Calculated properties

Crystal	Space group	System	Method	Remark	Result
interstitial O in amorphous In-Ga-Zn oxide (In:Ga:Zn = 3:2:1)	-	at a site where it rests at charge 0 as a peroxide ion, with O bonded to Ga at 1.89 Å, Ga at 2.06 Å, and O bonded to Ga at 2.08 Å, In at 2.15 Å, In at 2.34 Å	DD-PBE0	a learned potential made the glass; not checked against measurements, and a related check on crystals missed; a single hole may be bound too weakly; one site in one model	effective two-electron correlation energy (U_eff) -0.85 eV
gaseous Ni(OH)(Me-amd)	-	name: (N,N'-dimethylacetamidinato)(hydroxo)nickel	binary-encounter-Bethe (BEB) theory on G0W0 levels//ωB97X-D3(BJ)	not checked against measurements	total electron ionization cross section at 50 eV 18.7 Å²; total electron ionization cross section at 70 eV 20.4 Å²; total electron ionization cross section at 100 eV 20.6 Å²; total electron ionization cross section at 200 eV 17.5 Å²; total electron ionization cross section at 500 eV 11.0 Å²; total electron ionization cross section at 1000 eV 6.85 Å²
4H-SiC	P6_3mc	C vacancy paired with P substituting for Si (V_C–P_Si), quasi-cubic (k) C and Si sites, total magnetic moment 0 μ_B for q = +1 and 1 μ_B for q = 0, metastable configuration for q = +1	HSE06	the carrier changes its orbital on the way; from an extrapolated curve; such barriers missed their lab check, and real ones can be far lower	classical electron-capture energy barrier from the crossing of the configuration-coordinate curves, initial charge +1 0.13 eV
a-In–Ga–Zn–O with cation ratio In:Ga:Zn = 2:1:3	-	Zn atom (bonded to 4 O; 3.68 Å from the defect) at an O vacancy (charge 0; the missing O was bonded to 2 In, 1 Ga and 1 Zn; nearest metals In at 1.7 Å, Zn at 1.9 Å, Ga at 2.1 Å, In at 2.7 Å and Zn at 3.7 Å)	r2SCAN	not checked against measurements; a learned potential made the glass; with the core hole its sign may differ	Zn 1s XPS binding energy shift (initial-state approximation) referenced to the mean of all Zn sites in the defect-free film 0.00 eV; initial-state chemical shift of the Zn 1s XPS binding energy from the same atom's defect-free value 0.07 eV